First-principles data

crystal; space group; functional; result
trigonal NpGaBaO6; P312, #149; r²SCAN; "calculated minimum direct energy gap 1.34 eV; calculated band gap with SOC 0.98 eV"
trigonal PdNa2TeO6; P-31c, #163; r²SCAN; "number of 4d electrons per palladium atom in filled states 7.9; palladium 4d band centre (filled states only, valence band top at zero) -3.52 eV; number of 5s electrons per tellurium atom in filled states 0.8; tellurium 5s band centre (filled states only, valence band top at zero) -9.51 eV; number of 5p electrons per tellurium atom in filled states 1.3; tellurium 5p band centre (filled states only, valence band top at zero) -5.40 eV"